First-principles data

Formula & Space group & System & Theory & Remark & Surface energy γ [J/m²] & experimental value \\
\hline
PbSn4Se5 (lead tin selenide) & I4/mmm, tetragonal & (100) slab, 4.2 Å thick film & DFT (r2SCAN) & - & 0.15 & - \\
Fe2CoCu & Pmmm & (110) surface, 8.0 Å film & RPBE & doubtful: it includes the strain energy of another functional's geometry & 1.67 & - \\
orthorhombic LiGaS2 & - & (010) slab, 7.9 Å thick film & PET-OMat-S (machine-learned potential) & - & 0.43 & - \\
zincblende AlP & - & (110) slab, 7.7 Å thick film & DFT (LDA) & - & 1.08 & - \\
cotunnite PbF2 & - & (001) slab, 11.7 Å thick film & RPBE & doubtful: it includes the strain energy of another functional's geometry & 0.07 & - \\
corundum-type In2O3 & R-3c & (0001) surface, 9.7 Å film & DFT-PBE & doubtful: it includes the strain energy of another functional's geometry & 1.12 & - \\
ScInGa2O6 & P-3m1 & (10-10) surface, 8.6 Å film & DFT-PBEsol & - & 1.03 & - \\
wurtzite BeTe & - & (11-20) slab, 16.0 Å thick film & DFT (r2SCAN) & doubtful: it includes the strain energy of another functional's geometry & 0.40 & - \\
SnGeSeTe & R3m & (11-20) surface, 4.2 Å film & r²SCAN+SOC & doubtful: it includes the strain energy of another functional's geometry & 0.16 & - \\
PbCdSSe & R3m, rhombohedral & (11-20) slab, 4.1 Å thick film & vdW-DF-cx & doubtful: it includes the strain energy of another functional's geometry & 0.44 & - \\
B27 TiSi & - & (001) slab, 5.0 Å thick film & PET-OMAD-S (machine-learned potential) & - & 2.44 & - \\
Zr & Fm-3m, cubic & (001) slab, 4.5 Å thick film & DFT (LDA) & doubtful: it includes the strain energy of another functional's geometry & 1.49 & Zr (α (hcp), P63/mmc): mean surface energy = 1.9 J/m² \\